Computed values

face-centered cubic Pd; optB86b-vdW; spin moment of Pd: 0.15 μB